Computed values

Calculations on monoclinic SiO$_2$ [Cc, no. 9] with r2SCAN (remark: signs depend on the cell's orientation) yield a piezoelectric stress constant (e$_{31}$) of -0.01 C/m2, a piezoelectric stress constant (e$_{32}$) of 0.05 C/m2, a piezoelectric stress constant (e$_{33}$) of 0.00 C/m2 and a piezoelectric stress constant (e$_{35}$) of -0.05 C/m2.
Calculations on SrZnOS [Cmc21] with r2SCAN (remark: signs depend on the cell's orientation) yield a piezoelectric stress constant (e$_{15}$) of -0.31 C/m2, a piezoelectric stress constant (e$_{24}$) of -0.38 C/m2, a piezoelectric stress constant (e$_{31}$) of -0.20 C/m2, a piezoelectric stress constant (e$_{32}$) of -0.35 C/m2 and a piezoelectric stress constant (e$_{33}$) of 0.04 C/m2.
With r2SCAN, we obtain for orthorhombic ordered Mg$_{0.5}$Cd$_{0.5}$S [Pna2$_1$, no. 33] (remark: signs depend on the cell's orientation) a piezoelectric stress constant (e$_{15}$) of -0.20 C/m2, a piezoelectric stress constant (e$_{24}$) of -0.20 C/m2, a piezoelectric stress constant (e$_{31}$) of -0.25 C/m2, a piezoelectric stress constant (e$_{32}$) of -0.24 C/m2 and a piezoelectric stress constant (e$_{33}$) of 0.49 C/m2.
With r2SCAN, we obtain for LaPtSbO6 [P312] (remark: signs depend on the cell's orientation) a piezoelectric stress constant (e$_{14}$) of 0.16 C/m2 and a piezoelectric stress constant (e$_{22}$) of -0.33 C/m2.
With r²SCAN+U and HSE06, we obtain for orthorhombic WOF$_3$ [P2$_1$2$_1$2$_1$, no. 19] (remark: signs depend on the cell's orientation) a piezoelectric stress constant (e$_{14}$) of -0.09 C/m2, a piezoelectric stress constant (e$_{25}$) of -0.11 C/m2 and a piezoelectric stress constant (e$_{36}$) of 0.04 C/m2.
Calculations on monoclinic MoTl$_2$O$_4$ [C2, no. 5] with r2SCAN (remark: signs depend on the cell's orientation) yield a piezoelectric stress constant (e$_{34}$) of 0.12 C/m2 and a piezoelectric stress constant (e$_{36}$) of -0.06 C/m2.
Calculations on ZnNiSnF6 [P312] with r²SCAN+U and HSE06 (remark: signs depend on the cell's orientation) yield a piezoelectric stress constant (e$_{14}$) of -0.22 C/m2 and a piezoelectric stress constant (e$_{22}$) of 0.30 C/m2.
Calculations on monoclinic CrBiAsO$_6$ [C2, no. 5] with r²SCAN+U and HSE06 (remark: signs depend on the cell's orientation) yield a piezoelectric stress constant (e$_{14}$) of 1.47 C/m2, a piezoelectric stress constant (e$_{16}$) of 2.22 C/m2, a piezoelectric stress constant (e$_{21}$) of 0.65 C/m2, a piezoelectric stress constant (e$_{22}$) of 1.11 C/m2, a piezoelectric stress constant (e$_{23}$) of 0.57 C/m2 and a piezoelectric stress constant (e$_{25}$) of -0.13 C/m2.
With r²SCAN+rVV10 and r²SCAN, we obtain for Sr2B2S5 [P1] (remark: signs depend on the cell's orientation) a piezoelectric stress constant (e$_{31}$) of 0.08 C/m2, a piezoelectric stress constant (e$_{32}$) of -0.13 C/m2, a piezoelectric stress constant (e$_{33}$) of -0.10 C/m2, a piezoelectric stress constant (e$_{34}$) of 0.02 C/m2, a piezoelectric stress constant (e$_{35}$) of -0.02 C/m2 and a piezoelectric stress constant (e$_{36}$) of -0.07 C/m2.
With r²SCAN+U and HSE06, we obtain for CsFe(HPO4)F2 [C2221] (remark: signs depend on the cell's orientation) a piezoelectric stress constant (e$_{14}$) of 0.05 C/m2, a piezoelectric stress constant (e$_{25}$) of 0.04 C/m2 and a piezoelectric stress constant (e$_{36}$) of -0.06 C/m2.
With r2SCAN, we obtain for triclinic Y$_5$Lu$_3$O$_{12}$ [P1, no. 1] (remark: signs depend on the cell's orientation) a piezoelectric stress constant (e$_{21}$) of 0.02 C/m2, a piezoelectric stress constant (e$_{22}$) of 0.05 C/m2, a piezoelectric stress constant (e$_{23}$) of 0.00 C/m2, a piezoelectric stress constant (e$_{24}$) of -0.01 C/m2, a piezoelectric stress constant (e$_{25}$) of -0.01 C/m2 and a piezoelectric stress constant (e$_{26}$) of -0.02 C/m2.
With r²SCAN+rVV10 and r²SCAN, we obtain for monoclinic Hg$_2$MgTe$_3$ [Cc, no. 9] (remark: signs depend on the cell's orientation) a piezoelectric stress constant (e$_{31}$) of 0.05 C/m2, a piezoelectric stress constant (e$_{32}$) of 0.04 C/m2, a piezoelectric stress constant (e$_{33}$) of -0.12 C/m2 and a piezoelectric stress constant (e$_{35}$) of 0.01 C/m2.
With r2SCAN, we obtain for monoclinic HgCu$_2$SiSe$_2$S$_2$ [C2, no. 5] (remark: signs depend on the cell's orientation) a piezoelectric stress constant (e$_{34}$) of -0.19 C/m2 and a piezoelectric stress constant (e$_{36}$) of -0.42 C/m2.
With r2SCAN, we obtain for tetragonal Ni$_4$TiZr$_2$Sb$_4$ [I$\bar{4}$2m, no. 121] (remark: signs depend on the cell's orientation) a piezoelectric stress constant (e$_{14}$) of -0.14 C/m2 and a piezoelectric stress constant (e$_{36}$) of -0.10 C/m2.
Calculations on ZnSnSbP [Cc] with r²SCAN+rVV10 and r²SCAN (remark: signs depend on the cell's orientation) yield a piezoelectric stress constant (e$_{11}$) of -0.10 C/m2, a piezoelectric stress constant (e$_{12}$) of -0.04 C/m2, a piezoelectric stress constant (e$_{13}$) of -0.04 C/m2, a piezoelectric stress constant (e$_{15}$) of 0.07 C/m2, a piezoelectric stress constant (e$_{24}$) of -0.06 C/m2 and a piezoelectric stress constant (e$_{26}$) of 0.03 C/m2.
Calculations on InB3O6 [C2] with r2SCAN (remark: signs depend on the cell's orientation) yield a piezoelectric stress constant (e$_{14}$) of -0.40 C/m2, a piezoelectric stress constant (e$_{16}$) of -0.44 C/m2, a piezoelectric stress constant (e$_{21}$) of -0.34 C/m2, a piezoelectric stress constant (e$_{22}$) of -0.43 C/m2, a piezoelectric stress constant (e$_{23}$) of 0.13 C/m2 and a piezoelectric stress constant (e$_{25}$) of -0.38 C/m2.